Relaxed structures from a DFT study of a free-standing (001) film of 6 cation layers cut from polar orthorhombic (Pca21) Hf0.5Zr0.5O2; polar axis c, Hf and Zr in alternate planes, 1×2 cell, with 2 × (OH⁻ added on the positive face and H⁺ added on the negative face), doped with 2 Sc for Hf and 1 O vacancy per 53 Å² cell

They can include metastable forms, forms that only their symmetry keeps from distorting, and reference structures, such as a clean host or a free molecule. Many lattices were held, and may come from another functional. Learned potentials proposed many of the starting structures, and made any amorphous part.

A film (4 H, 10 Hf, 49 O, 2 Sc and 12 Zr atoms), relaxed in r2SCAN+rVV10:
77
Lattice="5.0381 0 0 -0.0032 10.4978 0 0 0 30.3" pbc="T T F"
H 1.491 1.877 6.986
O 2.11 1.242 7.376
O 2.668 4.179 7.43
H 3.436 4.79 7.384
O 4.67 5.988 8.052
O 0.587 8.618 8.136
O 0.273 3.202 8.291
O 4.368 0.585 8.679
Zr 3.524 2.443 8.673
Hf 1.172 4.908 8.744
Zr 4.039 7.707 8.846
Hf 1.159 10.433 8.781
O 2.344 6.489 9.715
O 2.746 9.184 9.734
O 2.16 1.307 9.987
O 2.669 3.867 9.978
O 0.373 4.634 10.656
O 4.667 7.211 10.661
O 0.431 9.818 10.712
O 4.491 2.092 10.811
Hf 3.689 0.231 11.103
Zr 1.483 8.056 11.127
Hf 3.608 5.366 11.196
Zr 1.285 2.778 11.28
O 2.803 9.23 12.342
O 2.324 6.596 12.376
O 2.297 1.318 12.46
O 2.714 4.005 12.486
O 4.655 0.622 13.085
O 4.648 5.866 13.068
O 0.491 8.473 13.096
O 0.429 3.265 13.196
Zr 3.694 2.404 13.702
Zr 3.759 7.687 13.672
Hf 1.366 10.29 13.671
Hf 1.341 5.067 13.75
O 2.342 6.468 14.933
O 2.762 9.112 14.908
O 2.31 1.209 14.962
O 2.748 3.857 15.001
O 0.394 9.809 15.549
O 4.65 1.941 15.606
O 0.4 4.581 15.623
O 4.662 7.169 15.591
Hf 3.699 0.158 16.198
Zr 1.358 2.772 16.237
Hf 3.68 5.39 16.239
Zr 1.386 8.023 16.171
O 2.744 9.248 17.437
O 2.32 1.35 17.48
O 2.744 4.003 17.54
O 2.342 6.605 17.463
O 4.66 0.651 18.065
O 4.686 5.881 18.132
O 0.419 8.532 18.052
O 0.427 3.258 18.178
Zr 3.749 7.685 18.686
Hf 1.326 10.309 18.686
Zr 3.705 2.44 18.789
Hf 1.369 5.041 18.826
O 2.726 9.119 19.91
O 2.273 1.176 19.958
O 2.335 6.538 19.96
O 2.775 3.864 20.099
O 4.746 7.204 20.643
O 0.324 9.765 20.637
O 4.625 1.859 20.654
O 0.416 4.531 20.691
Sc 1.316 2.691 21.045
Sc 3.751 5.505 21.056
Zr 3.549 0.09 21.214
Zr 1.527 8.06 21.216
O 2.578 9.327 22.449
O 2.443 1.69 22.517
O 2.465 6.464 22.513
H 2.075 1.203 23.26
H 2.792 6.884 23.314

A film (4 H, 10 Hf, 49 O, 2 Sc and 12 Zr atoms), relaxed in r2SCAN+rVV10:
77
Lattice="5.0381 0 0 -0.0032 10.4978 0 0 0 30.7" pbc="T T F"
H 1.495 1.872 7.008
O 2.118 1.235 7.39
O 2.68 4.168 7.445
H 3.447 4.779 7.399
O 4.681 5.976 8.066
O 0.601 8.604 8.151
O 0.282 3.191 8.297
O 4.379 0.573 8.682
Zr 3.536 2.429 8.683
Hf 1.182 4.895 8.757
Hf 1.171 10.421 8.792
Zr 4.051 7.695 8.86
O 2.355 6.475 9.726
O 2.758 9.172 9.745
O 2.172 1.292 10.002
O 2.68 3.852 9.991
O 0.384 4.617 10.668
O 4.678 7.195 10.675
O 0.441 9.804 10.721
O 4.506 2.076 10.819
Hf 3.701 0.217 11.116
Zr 1.495 8.042 11.137
Hf 3.619 5.349 11.208
Zr 1.297 2.763 11.294
O 2.336 6.58 12.386
O 2.815 9.216 12.35
O 2.311 1.306 12.48
O 2.726 3.988 12.502
O 4.669 0.609 13.098
O 4.662 5.844 13.079
O 0.504 8.459 13.101
O 0.438 3.246 13.211
Zr 3.706 2.386 13.723
Zr 3.774 7.667 13.677
Hf 1.381 10.274 13.682
Hf 1.354 5.046 13.765
O 2.357 6.447 14.94
O 2.778 9.095 14.911
O 2.324 1.188 14.993
O 2.758 3.832 15.018
O 0.404 9.791 15.547
O 4.664 1.925 15.637
O 0.419 4.549 15.648
O 4.681 7.142 15.583
Hf 3.721 0.131 16.222
Hf 3.698 5.372 16.239
Zr 1.404 8.012 16.172
Zr 1.373 2.743 16.266
O 2.762 9.223 17.431
O 2.336 1.329 17.524
O 2.359 6.579 17.469
O 2.76 3.979 17.553
O 0.432 8.519 18.02
O 4.675 0.635 18.101
O 4.711 5.856 18.11
O 0.448 3.226 18.26
Zr 3.782 7.663 18.694
Hf 1.353 10.272 18.728
Zr 3.694 2.401 18.81
Hf 1.398 5.059 18.8
O 2.768 9.074 19.875
O 2.346 6.511 19.973
O 2.246 1.186 20.065
O 2.773 3.863 20.116
O 0.391 9.708 20.546
O 4.754 7.183 20.64
O 4.578 1.839 20.722
O 0.4 4.541 20.694
Zr 1.25 2.729 21.089
Sc 3.733 5.546 21.107
Sc 3.653 10.441 21.125
Zr 1.57 8.102 21.235
O 2.579 9.378 22.402
O 2.468 6.48 22.54
O 1.824 2.52 22.956
H 2.758 6.845 23.381
H 1.762 1.912 23.692

A film (4 H, 10 Hf, 49 O, 2 Sc and 12 Zr atoms), relaxed in r2SCAN+rVV10:
77
Lattice="5.0381 0 0 -0.0032 10.4978 0 0 0 30.9" pbc="T T F"
H 1.449 1.903 7.008
O 2.07 1.269 7.396
H 3.395 4.816 7.411
O 2.628 4.205 7.456
O 4.628 6.012 8.08
O 0.549 8.64 8.162
O 0.233 3.228 8.313
O 4.329 0.611 8.694
Zr 3.484 2.467 8.694
Hf 1.131 4.933 8.771
Hf 1.12 10.458 8.803
Zr 4.001 7.731 8.874
O 2.302 6.514 9.746
O 2.706 9.209 9.757
O 2.121 1.332 10.008
O 2.629 3.891 10.003
O 0.331 4.659 10.682
O 4.626 7.234 10.689
O 0.391 9.843 10.733
O 4.453 2.116 10.832
Hf 3.648 0.256 11.126
Hf 3.568 5.391 11.224
Zr 1.44 8.082 11.153
Zr 1.246 2.802 11.304
O 2.283 6.621 12.411
O 2.761 9.255 12.364
O 2.258 1.344 12.479
O 2.675 4.031 12.512
O 4.615 0.648 13.106
O 4.609 5.889 13.098
O 0.444 8.498 13.114
O 0.393 3.293 13.223
Zr 3.656 2.433 13.725
Zr 3.717 7.708 13.701
Hf 1.326 10.314 13.689
Hf 1.305 5.094 13.781
O 2.717 9.133 14.923
O 2.271 1.234 14.977
O 2.712 3.886 15.028
O 2.3 6.49 14.983
O 4.614 1.968 15.62
O 4.621 7.189 15.621
O 0.354 9.826 15.564
O 0.363 4.609 15.66
Hf 3.657 0.178 16.207
Zr 1.342 8.049 16.202
Zr 1.323 2.795 16.26
Hf 3.652 5.417 16.279
O 2.693 9.269 17.438
O 2.286 1.373 17.487
O 2.299 6.628 17.538
O 2.721 4.023 17.56
O 4.625 0.685 18.051
O 0.353 8.55 18.069
O 0.407 3.294 18.206
O 4.64 5.892 18.209
Hf 1.29 10.332 18.683
Zr 3.692 2.44 18.795
Hf 1.37 5.086 18.832
Zr 3.693 7.722 18.768
O 2.658 9.173 19.892
O 2.233 1.209 19.962
O 2.766 3.883 20.109
O 2.268 6.53 20.115
O 0.243 9.827 20.576
O 4.587 1.899 20.673
O 0.441 4.53 20.715
O 4.66 7.21 20.69
Sc 1.297 2.66 21.079
Zr 3.78 5.459 21.125
Zr 3.478 0.078 21.237
Sc 1.382 8.255 21.166
O 2.556 9.283 22.429
O 2.379 1.636 22.535
O 3.233 5.36 23.006
H 2.033 1.169 23.301
H 3.307 5.709 23.892

A film (4 H, 10 Hf, 49 O, 2 Sc and 12 Zr atoms), relaxed in r2SCAN+rVV10:
77
Lattice="5.0381 0 0 -0.0032 10.4978 0 0 0 31" pbc="T T F"
H 2.086 1.266 6.978
O 2.226 1.203 7.927
H 3.236 5.028 7.863
O 2.486 4.431 8.036
O 0.038 9.196 8.186
O 4.862 6.296 8.388
O 0.022 3.503 8.606
Zr 3.381 2.678 9.094
Hf 1.091 10.453 9.267
Hf 1.002 5.062 9.424
Zr 4.157 7.855 9.388
O 4.642 1.177 9.876
O 2.56 9.192 10.066
O 2.538 6.519 10.27
O 2.219 1.305 10.533
O 2.601 3.855 10.549
O 0.081 9.279 10.772
O 0.017 6.728 10.92
O 0.17 4.144 11.178
Hf 3.733 0.225 11.556
Hf 3.639 5.342 11.741
Zr 1.512 8.032 11.675
Zr 1.397 2.635 12.048
O 0.297 0.869 12.636
O 2.886 9.239 12.732
O 2.391 6.626 12.913
O 2.815 1.387 13.013
O 2.714 4.025 13.045
O 0.468 8.586 13.444
O 4.711 5.91 13.511
O 0.494 3.247 13.812
Zr 3.806 7.752 14.198
Sc 1.492 10.383 14.16
Zr 1.356 5.112 14.316
Sc 3.728 2.584 14.426
O 2.789 9.17 15.388
O 2.367 1.257 15.501
O 2.384 6.55 15.473
O 2.784 3.951 15.618
O 4.739 7.188 16.008
O 0.357 9.829 15.981
O 4.742 1.893 16.084
O 0.404 4.622 16.149
Hf 3.711 0.225 16.739
Zr 1.382 2.781 16.738
Zr 1.39 8.133 16.672
Hf 3.712 5.474 16.782
O 2.357 1.436 18.045
O 2.364 6.698 17.995
O 2.727 9.319 17.975
O 2.81 4.092 18.203
O 0.402 3.288 18.497
O 4.758 6.052 18.537
O 0.362 8.636 18.564
O 4.664 0.769 18.661
Zr 3.722 7.729 19.24
Hf 1.336 10.405 19.231
Hf 1.334 5.083 19.262
Zr 3.755 2.552 19.424
O 2.265 1.197 20.536
O 2.309 6.51 20.529
O 2.658 9.129 20.465
O 4.955 4.33 20.592
O 2.442 3.932 20.928
O 0.196 9.71 21.208
O 4.592 1.836 21.315
O 4.717 7.052 21.284
Hf 3.433 0.099 21.769
Hf 3.734 5.383 21.824
Zr 1.456 8.089 21.778
Zr 0.922 3.04 22.033
O 2.499 9.318 22.998
O 2.265 1.685 23.087
O 4.837 4.264 23.118
O 2.28 6.397 23.069
H 2.126 1.366 23.984
H 2.339 6.5 24.022

A film (4 H, 10 Hf, 49 O, 2 Sc and 12 Zr atoms), relaxed in r2SCAN+rVV10:
77
Lattice="5.0381 0 0 -0.0032 10.4978 0 0 0 31" pbc="T T F"
H 2.089 1.264 6.986
H 3.228 5.029 7.848
O 2.226 1.204 7.936
O 2.48 4.433 8.032
O 0.032 9.199 8.179
O 4.865 6.3 8.36
O 0.013 3.509 8.588
Zr 3.382 2.688 9.094
Hf 1.086 10.444 9.264
Hf 0.992 5.07 9.417
Zr 4.151 7.843 9.376
O 4.64 1.176 9.876
O 2.56 9.198 10.072
O 2.547 6.522 10.248
O 2.21 1.306 10.541
O 2.579 3.861 10.543
O 0.069 9.266 10.768
O 0.027 6.7 10.887
O 0.142 4.114 11.156
Hf 3.713 0.203 11.524
Hf 3.635 5.356 11.75
Zr 1.497 8.003 11.697
Zr 1.392 2.661 12.025
O 0.282 0.846 12.649
O 2.828 9.273 12.728
O 2.357 6.588 12.893
O 2.795 1.354 13.023
O 2.715 4.001 13.032
O 0.46 8.611 13.439
O 4.715 5.89 13.486
O 0.494 3.23 13.793
Zr 1.494 10.337 14.121
Sc 3.816 7.683 14.239
Zr 1.352 5.122 14.301
Sc 3.728 2.591 14.416
O 2.796 9.166 15.372
O 2.357 1.239 15.49
O 2.382 6.529 15.472
O 2.778 3.933 15.612
O 0.376 9.831 15.931
O 4.749 7.168 16.035
O 4.742 1.868 16.057
O 0.395 4.596 16.136
Zr 1.403 8.089 16.65
Hf 3.716 0.199 16.73
Zr 1.374 2.778 16.733
Hf 3.716 5.47 16.767
O 2.364 1.416 18.024
O 2.362 6.681 17.993
O 2.73 9.301 17.961
O 2.808 4.072 18.194
O 0.401 3.269 18.489
O 4.755 6.026 18.543
O 0.362 8.623 18.534
O 4.671 0.749 18.635
Zr 3.734 7.712 19.226
Hf 1.339 10.38 19.215
Hf 1.339 5.067 19.256
Zr 3.75 2.532 19.408
O 2.662 9.106 20.449
O 2.275 1.173 20.515
O 2.314 6.489 20.523
O 4.963 4.31 20.588
O 2.448 3.909 20.918
O 0.203 9.687 21.179
O 4.599 1.813 21.297
O 4.722 7.033 21.278
Hf 3.439 0.077 21.75
Hf 3.738 5.362 21.815
Zr 1.464 8.064 21.764
Zr 0.923 3.02 22.022
O 2.506 9.296 22.98
O 2.268 1.657 23.067
O 4.835 4.238 23.111
O 2.283 6.374 23.061
H 2.13 1.333 23.962
H 2.342 6.479 24.014

A film (4 H, 10 Hf, 49 O, 2 Sc and 12 Zr atoms), relaxed in r2SCAN+rVV10:
77
Lattice="5.0381 0 0 -0.0032 10.4978 0 0 0 30.9" pbc="T T F"
H 2.087 1.585 7.014
H 3.266 5.072 7.684
O 2.3 1.35 7.923
O 2.552 4.476 7.967
O 0.073 9.257 8.069
O 4.879 6.359 8.163
O 0.047 3.53 8.274
Hf 1.148 0 9.131
Zr 3.514 2.801 9.132
Hf 0.952 5.05 9.2
Zr 4.191 7.862 9.238
O 4.712 1.198 9.817
O 2.595 9.237 9.937
O 2.597 6.586 10.125
O 2.341 3.934 10.442
O 2.269 1.325 10.467
O 0.096 9.241 10.648
O 0.081 6.598 10.713
O 4.875 3.902 10.803
Hf 3.714 0.174 11.413
Zr 1.51 7.978 11.541
Hf 3.595 5.348 11.596
Zr 1.33 2.636 11.88
O 0.237 0.825 12.571
O 2.826 9.232 12.603
O 2.324 6.554 12.764
O 2.731 1.318 12.911
O 2.667 3.968 12.89
O 4.702 5.867 13.301
O 0.452 8.577 13.31
O 0.406 3.26 13.587
Zr 1.472 10.3 13.997
Sc 3.805 7.657 14.097
Zr 1.326 5.103 14.166
Sc 3.686 2.556 14.27
O 2.783 9.131 15.248
O 2.371 6.495 15.34
O 2.33 1.206 15.375
O 2.739 3.897 15.476
O 0.356 9.794 15.814
O 4.73 1.833 15.895
O 4.743 7.121 15.883
O 0.359 4.552 15.986
Zr 1.383 8.056 16.516
Hf 3.698 0.172 16.599
Zr 1.346 2.743 16.608
Hf 3.692 5.435 16.632
O 2.709 9.274 17.833
O 2.346 1.392 17.902
O 2.341 6.654 17.861
O 2.78 4.046 18.064
O 0.369 3.247 18.355
O 4.733 6.002 18.405
O 0.34 8.595 18.407
O 4.655 0.728 18.498
Hf 1.314 5.044 19.127
Zr 3.709 7.688 19.094
Hf 1.318 10.352 19.083
Zr 3.722 2.508 19.282
O 2.64 9.081 20.322
O 2.25 1.147 20.388
O 2.292 6.464 20.393
O 4.941 4.286 20.458
O 2.426 3.883 20.787
O 4.7 7.006 21.15
O 0.179 9.662 21.052
O 4.576 1.788 21.167
Hf 3.416 0.052 21.623
Zr 1.44 8.041 21.637
Hf 3.717 5.336 21.686
Zr 0.902 2.993 21.891
O 2.248 1.635 22.94
O 2.262 6.349 22.932
O 2.481 9.273 22.853
O 4.815 4.212 22.98
H 2.107 1.311 23.835
H 2.317 6.449 23.886

A film (4 H, 10 Hf, 49 O, 2 Sc and 12 Zr atoms), relaxed in r2SCAN+rVV10:
77
Lattice="5.0381 0 0 -0.0032 10.4978 0 0 0 30.5" pbc="T T F"
H 1.896 1.896 7.024
O 2.536 1.26 7.377
H 3.899 4.792 7.418
O 3.131 4.181 7.465
O 0.128 5.984 8.021
O 0.732 3.203 8.323
O 1.164 8.565 8.286
O 4.843 0.573 8.468
Zr 3.987 2.409 8.674
Hf 1.633 4.89 8.774
Zr 4.527 7.692 8.822
Hf 1.601 10.468 8.787
O 2.84 6.479 9.657
O 3.27 9.205 9.72
O 2.633 1.281 9.995
O 3.1 3.839 10.008
O 0.1 7.202 10.639
O 4.961 2.025 10.721
O 0.809 4.627 10.742
O 0.858 9.814 10.767
Zr 1.993 8.062 10.95
Hf 4.1 0.206 11.23
Hf 4.029 5.388 11.24
Zr 1.71 2.737 11.268
O 2.595 6.592 12.267
O 3.095 9.173 12.346
O 2.674 1.359 12.447
O 3.088 3.982 12.499
O 4.982 0.673 13.084
O 4.926 5.941 13.073
O 0.716 3.309 13.477
Zr 1.675 5.174 13.558
Sc 1.733 10.291 13.6
Zr 3.957 2.355 13.803
Sc 3.956 7.707 13.865
O 0.704 8.58 13.963
O 2.422 6.478 14.913
O 2.422 1.247 14.955
O 2.859 3.951 15.088
O 2.963 9.225 15.055
O 4.735 1.816 15.697
O 4.701 7.01 15.782
Zr 1.387 8.076 15.978
Zr 1.45 2.763 16.116
Hf 3.585 0.184 16.427
Hf 3.589 5.453 16.445
O 0.313 4.411 16.602
O 0.324 9.727 16.621
O 2.055 1.341 17.494
O 2.055 6.587 17.45
O 2.581 9.143 17.613
O 2.547 3.872 17.732
O 4.334 0.83 18.365
O 4.333 6.012 18.375
Hf 1.014 10.251 18.611
Hf 1.042 5.045 18.653
Zr 3.247 7.652 19.003
Zr 3.182 2.346 19.113
O 5.003 8.636 19.218
O 4.92 3.476 19.339
O 1.762 6.462 20.036
O 1.627 1.192 20.061
O 2.206 9.212 20.148
O 2.144 3.95 20.418
O 3.913 1.746 21.025
O 4.098 6.962 20.994
Zr 0.494 2.817 21.279
Zr 0.717 8.204 21.332
Hf 2.999 5.467 21.535
Hf 2.77 0.037 21.615
O 4.533 9.697 21.722
O 4.532 4.319 22.127
O 1.618 1.626 22.699
O 1.876 9.159 22.713
O 1.75 6.496 22.762
H 2.088 7.212 23.327
H 1.184 1.255 23.476

A film (4 H, 10 Hf, 49 O, 2 Sc and 12 Zr atoms), relaxed in r2SCAN+rVV10:
77
Lattice="5.0381 0 0 -0.0032 10.4978 0 0 0 30.4" pbc="T T F"
H 1.587 1.987 7.016
O 2.222 1.344 7.366
O 2.813 4.264 7.414
H 3.583 4.871 7.377
O 4.809 6.07 8.06
O 0.759 8.681 8.154
O 0.408 3.293 8.268
O 4.507 0.656 8.556
Zr 3.67 2.505 8.645
Hf 1.324 4.986 8.729
Hf 1.291 0.024 8.765
Zr 4.178 7.799 8.832
O 2.487 6.571 9.692
O 2.888 9.273 9.755
O 2.307 1.374 9.985
O 2.807 3.929 9.959
O 4.81 7.282 10.636
O 0.534 4.704 10.66
O 0.536 9.91 10.691
O 4.644 2.139 10.755
Hf 3.795 0.307 11.145
Hf 3.765 5.441 11.143
Zr 1.601 8.163 11.112
Zr 1.411 2.83 11.277
O 2.459 6.662 12.332
O 2.861 4.072 12.444
O 2.889 9.314 12.368
O 2.401 1.407 12.474
O 4.769 5.922 13.028
O 4.762 0.727 13.088
O 0.564 8.545 13.077
O 0.511 3.396 13.247
Hf 1.542 5.191 13.585
Zr 3.87 7.713 13.722
Hf 1.452 10.35 13.693
Zr 3.783 2.488 13.776
O 2.334 6.523 14.904
O 2.809 9.129 14.933
O 2.392 1.25 14.955
O 2.662 3.969 15.001
O 4.754 7.061 15.517
O 4.691 2.077 15.641
O 0.433 9.842 15.566
Zr 3.712 0.233 16.202
Zr 1.418 7.988 16.152
Sc 1.436 2.839 16.274
Sc 3.634 5.354 16.289
O 0.444 4.703 16.88
O 2.169 1.345 17.494
O 2.519 6.605 17.537
O 2.706 9.276 17.47
O 2.806 3.889 17.712
O 0.292 8.448 17.913
O 4.552 0.75 18.116
Hf 1.204 10.256 18.555
Hf 1.365 5.071 18.737
Zr 3.636 7.877 18.918
Zr 3.486 2.354 18.961
O 0.257 3.341 19.243
O 4.776 6.135 19.55
O 2.219 9.058 19.936
O 2.028 1.07 19.981
O 2.318 6.554 20.077
O 2.52 3.873 20.334
O 4.709 9.178 20.438
O 4.379 1.493 20.875
Zr 0.924 2.663 21.179
Hf 3.697 5.479 21.34
Hf 3.146 10.348 21.254
Zr 1.189 7.775 21.45
O 5.026 4.142 22.058
O 4.555 7.036 22.152
O 2.095 1.433 22.505
O 2.162 9.138 22.494
O 2.086 5.989 22.558
H 1.344 5.372 22.696
H 1.837 1.141 23.384

A film (4 H, 10 Hf, 49 O, 2 Sc and 12 Zr atoms), relaxed in r2SCAN+rVV10:
77
Lattice="5.0381 0 0 -0.0032 10.4978 0 0 0 30.4" pbc="T T F"
H 1.593 1.994 7.019
O 2.228 1.351 7.371
O 2.817 4.272 7.418
H 3.587 4.879 7.38
O 4.813 6.077 8.064
O 0.762 8.69 8.158
O 0.414 3.3 8.276
O 4.511 0.664 8.566
Zr 3.674 2.514 8.65
Hf 1.329 4.995 8.734
Hf 1.295 0.032 8.769
Zr 4.182 7.806 8.836
O 2.492 6.579 9.696
O 2.892 9.281 9.758
O 2.311 1.383 9.989
O 2.811 3.938 9.963
O 4.814 7.291 10.641
O 0.539 4.714 10.664
O 0.542 9.919 10.697
O 4.647 2.15 10.761
Hf 3.799 0.316 11.148
Hf 3.77 5.45 11.146
Zr 1.606 8.172 11.115
Zr 1.414 2.839 11.281
O 2.463 6.671 12.335
O 2.865 4.081 12.446
O 2.894 9.323 12.37
O 2.405 1.416 12.477
O 4.772 5.93 13.033
O 4.765 0.736 13.09
O 0.57 8.553 13.081
O 0.516 3.405 13.251
Hf 1.546 5.2 13.588
Zr 3.874 7.723 13.724
Hf 1.456 10.361 13.695
Zr 3.786 2.498 13.778
O 2.338 6.535 14.903
O 2.813 9.141 14.934
O 2.395 1.261 14.957
O 2.667 3.979 15.001
O 4.756 7.074 15.518
O 4.693 2.087 15.644
O 0.435 9.853 15.565
Zr 1.421 8.003 16.149
Zr 3.714 0.244 16.205
Sc 1.44 2.847 16.274
Sc 3.639 5.365 16.286
O 0.45 4.715 16.871
O 2.171 1.355 17.498
O 2.523 6.619 17.532
O 2.707 9.288 17.472
O 2.811 3.902 17.707
O 0.297 8.458 17.912
O 4.556 0.762 18.118
Hf 1.203 10.264 18.567
Hf 1.367 5.085 18.727
Zr 3.64 7.887 18.909
Zr 3.491 2.367 18.956
O 0.267 3.353 19.234
O 4.767 6.139 19.528
O 2.241 9.072 19.94
O 2.035 1.085 19.983
O 2.311 6.571 20.07
O 2.527 3.893 20.329
O 4.737 9.219 20.421
O 4.384 1.522 20.875
Zr 0.933 2.686 21.174
Hf 3.7 5.499 21.325
Hf 3.163 10.372 21.252
Zr 1.205 7.802 21.449
O -0.001 4.173 22.047
O 4.553 7.07 22.121
O 2.103 1.459 22.502
O 2.174 9.166 22.495
O 2.093 6.014 22.553
H 1.35 5.396 22.682
H 1.847 1.166 23.381

A film (4 H, 10 Hf, 49 O, 2 Sc and 12 Zr atoms), relaxed in r2SCAN+rVV10:
77
Lattice="5.0381 0 0 -0.0032 10.4978 0 0 0 30.7" pbc="T T F"
H 0.308 8.859 7.003
H 3.569 4.978 7.647
O 2.842 4.316 7.673
O 2.946 0.957 7.816
O 0.286 9.074 7.94
O 4.84 6.181 8.293
O 0.412 3.156 8.374
Zr 3.585 2.535 8.789
Zr 1.195 4.934 8.902
Sc 1.566 10.475 8.871
Sc 4.14 7.826 9.213
O 2.756 9.204 9.918
O 2.403 6.537 9.958
O 2.285 1.289 10.223
O 2.686 3.851 10.2
O 0.284 9.609 10.529
O 4.704 1.826 10.571
O 0.333 4.522 10.814
O 4.725 7.134 10.987
Hf 3.738 0.174 11.309
Zr 1.488 8.048 11.314
Zr 1.328 2.73 11.414
Hf 3.629 5.38 11.378
O 2.317 6.572 12.604
O 2.784 9.23 12.559
O 2.387 1.323 12.68
O 2.757 3.973 12.689
O 4.782 0.652 13.117
O 0.434 3.24 13.306
O 4.662 5.833 13.311
O 0.474 8.527 13.275
Zr 3.732 2.404 13.913
Hf 1.374 5.037 13.922
Zr 3.776 7.65 13.851
Hf 1.413 10.287 13.894
O 2.359 6.439 15.15
O 2.794 9.079 15.136
O 2.386 1.161 15.184
O 2.79 3.825 15.229
O 4.736 1.854 15.726
O 4.7 7.153 15.749
O 0.428 4.536 15.773
O 0.424 9.793 15.777
Zr 1.391 2.722 16.416
Hf 3.738 5.383 16.411
Zr 1.4 8 16.385
Hf 3.732 0.137 16.451
O 2.379 1.356 17.717
O 2.383 6.597 17.675
O 2.763 9.229 17.684
O 2.819 4.005 17.842
O 0.412 3.217 18.159
O 4.776 5.953 18.193
O 4.691 0.694 18.337
O 0.405 8.534 18.297
Hf 1.359 5.009 18.925
Zr 3.748 7.632 18.917
Hf 1.362 10.317 18.913
Zr 3.767 2.477 19.099
O 2.293 1.114 20.21
O 2.336 6.425 20.205
O 2.694 9.046 20.155
O 4.983 4.251 20.262
O 2.471 3.846 20.583
O 0.231 9.638 20.907
O 4.615 1.759 20.98
O 4.746 6.967 20.957
Hf 3.462 0.017 21.452
Hf 3.761 5.3 21.494
Zr 1.487 8.012 21.458
Zr 0.947 2.958 21.697
O 2.308 6.311 22.743
O 2.531 9.235 22.682
O 2.29 1.608 22.758
O 4.863 4.177 22.787
H 2.159 1.306 23.662
H 2.366 6.411 23.697

A film (4 H, 10 Hf, 49 O, 2 Sc and 12 Zr atoms), relaxed in r2SCAN+rVV10:
77
Lattice="5.0381 0 0 -0.0032 10.4978 0 0 0 30.9" pbc="T T F"
H 2.52 1.025 6.985
H 3.477 5.062 7.744
O 2.731 4.439 7.81
O 2.524 1.144 7.938
O 0.063 9.387 8.296
O 0.269 3.378 8.513
O 4.812 6.387 8.534
Sc 3.522 2.702 8.965
Zr 1.144 5.023 9.061
Sc 1.176 0.187 9.312
Zr 4.156 8.096 9.396
O 2.359 6.646 10.2
O 2.622 9.336 10.172
O 2.434 1.44 10.405
O 2.659 3.967 10.359
O 4.918 1.634 10.538
O 0.175 9.555 10.868
O 0.288 4.534 11.018
O 4.705 7.171 11.197
Hf 3.677 0.264 11.536
Zr 1.331 2.796 11.558
Hf 3.599 5.433 11.564
Zr 1.482 8.054 11.579
O 2.295 6.588 12.839
O 2.766 9.266 12.796
O 2.347 1.364 12.875
O 2.739 3.999 12.873
O 4.753 0.714 13.315
O 0.4 3.273 13.476
O 4.639 5.876 13.526
O 0.46 8.548 13.553
Zr 3.705 2.455 14.125
Hf 1.341 5.057 14.121
Zr 3.749 7.683 14.087
Hf 1.377 10.327 14.116
O 2.352 1.202 15.392
O 2.747 3.86 15.433
O 2.317 6.47 15.37
O 2.762 9.122 15.365
O 4.699 1.889 15.934
O 0.38 4.563 15.97
O 4.652 7.189 15.988
O 0.391 9.839 16.005
Zr 1.35 2.758 16.63
Hf 3.696 5.415 16.628
Zr 1.36 8.036 16.598
Hf 3.69 0.173 16.668
O 2.335 1.389 17.93
O 2.337 6.629 17.893
O 2.722 9.262 17.904
O 2.772 4.036 18.051
O 0.364 3.252 18.367
O 4.729 5.979 18.413
O 0.363 8.563 18.517
O 4.648 0.727 18.556
Hf 1.316 5.04 19.141
Zr 3.703 7.663 19.133
Hf 1.318 10.345 19.129
Zr 3.723 2.508 19.316
O 2.248 1.142 20.427
O 2.294 6.452 20.424
O 2.648 9.073 20.372
O 4.944 4.274 20.476
O 2.432 3.87 20.794
O 0.186 9.663 21.126
O 4.573 1.785 21.196
O 4.705 6.99 21.177
Hf 3.417 0.043 21.668
Hf 3.722 5.324 21.711
Zr 1.442 8.037 21.677
Zr 0.91 2.979 21.91
O 2.488 9.26 22.9
O 2.253 1.632 22.975
O 4.825 4.198 23
O 2.27 6.333 22.961
H 2.119 1.327 23.877
H 2.327 6.429 23.915

A film (4 H, 10 Hf, 49 O, 2 Sc and 12 Zr atoms), relaxed in r2SCAN+rVV10:
77
Lattice="5.0381 0 0 -0.0032 10.4978 0 0 0 30.9" pbc="T T F"
H 3.116 0.74 7.022
O 2.811 4.275 7.836
H 3.542 4.941 7.788
O 2.864 0.949 7.926
O 4.763 6.078 8.384
O 0.251 9.052 8.409
O 0.389 3.152 8.578
Zr 3.594 2.615 9.043
Zr 1.18 4.989 9.075
Sc 4.052 7.785 9.202
Sc 1.381 10.363 9.226
O 2.335 6.526 10.109
O 2.779 9.221 10.155
O 2.322 1.36 10.333
O 2.699 3.901 10.376
O 4.688 1.87 10.772
O 0.317 4.562 10.969
O 4.693 7.214 11.043
O 0.417 9.839 11.057
Hf 3.685 0.206 11.547
Hf 3.623 5.457 11.548
Zr 1.439 8.072 11.494
Zr 1.322 2.772 11.578
O 2.325 1.363 12.837
O 2.294 6.618 12.767
O 2.762 9.253 12.781
O 2.723 4.026 12.852
O 4.683 0.694 13.398
O 4.64 5.899 13.435
O 0.391 3.279 13.461
O 0.443 8.524 13.506
Zr 3.685 2.455 14.1
Hf 1.328 5.076 14.085
Zr 3.717 7.701 14.055
Hf 1.347 10.312 14.066
O 2.304 6.475 15.322
O 2.73 9.125 15.336
O 2.309 1.206 15.351
O 2.724 3.87 15.404
O 4.655 1.914 15.93
O 0.356 4.577 15.921
O 4.634 7.186 15.945
O 0.361 9.837 15.97
Hf 3.661 0.183 16.626
Zr 1.326 2.765 16.593
Hf 3.674 5.416 16.597
Zr 1.333 8.043 16.568
O 2.307 1.394 17.894
O 2.315 6.634 17.854
O 2.7 9.269 17.869
O 2.748 4.041 18.02
O 0.341 3.262 18.33
O 4.708 5.986 18.378
O 4.622 0.732 18.523
O 0.342 8.567 18.482
Hf 1.293 5.044 19.109
Zr 3.681 7.67 19.097
Hf 1.295 10.353 19.093
Zr 3.702 2.512 19.279
O 2.624 9.079 20.336
O 2.224 1.148 20.391
O 4.918 4.277 20.441
O 2.273 6.459 20.386
O 2.406 3.877 20.762
O 4.683 6.994 21.14
O 0.161 9.667 21.092
O 4.548 1.79 21.162
Hf 3.394 0.047 21.633
Zr 1.42 8.041 21.641
Hf 3.698 5.328 21.675
Zr 0.886 2.983 21.877
O 2.226 1.634 22.941
O 2.244 6.337 22.923
O 2.464 9.264 22.864
O 4.8 4.204 22.966
H 2.09 1.326 23.842
H 2.299 6.431 23.878
